rev-vdW-DF2 run on Si3H8 adsorbate on tetragonal WSi2(112) (Si termination) precovered with CH3 at 4.8 nm⁻², simulation cell of 1.24 nm² in the surface plane finished: net Bader charge on the adsorbate = 0.00 e, work function change on adsorption = 0.03 eV, highest harmonic wavenumber of the adsorbate = 2157 cm-1